Computed values

Ba3La4O9 (No. 155) | DFT-LDA (remark: doubtful: it includes the strain energy of another functional's geometry) | formation energy: -3.39 eV/atom
La2CuAu (No. 38) | BEEF-vdW | formation energy: -0.50 eV/atom
In3Al2PSb4 (No. 160) | optB88-vdW | formation energy: -0.18 eV/atom
PtNi3Ge2Si2 (No. 38) | LAK (remark: doubtful: it includes the strain energy of another functional's geometry) | formation energy: -0.20 eV/atom
AuCuIn4 (No. 123) | DFT (PBEsol) | formation energy: -0.13 eV/atom
SrGa2Ge2 (No. 164) | HSE06 hybrid DFT | formation energy: -0.36 eV/atom
Ba2P (No. 58) | DFT (PBEsol) | formation energy: -0.81 eV/atom
Sr2LiSi (No. 38) | MACE-MPA-0 (machine-learned potential) (remark: doubtful: it relaxed to a cell whose proportions differ from the given one's by over 8%) | formation energy: -0.21 eV/atom
Mg5S4Se (No. 139) | SCAN (remark: doubtful: it includes the strain energy of another functional's geometry) | formation energy: -1.63 eV/atom
Hf3NbC2N2 (P4mm) | r2SCAN meta-GGA | formation energy: -1.36 eV/atom
Pd3Si (No. 221) | RPA@PBEsol (remark: doubtful: it includes the strain energy of another functional's geometry) | formation energy: -0.43 eV/atom [measured: Pd3Si (Pnma): formation enthalpy = -253 kJ/mol (298 K)]
Ga5NP4 (R3m) | DFT (PBEsol) | formation energy: -0.29 eV/atom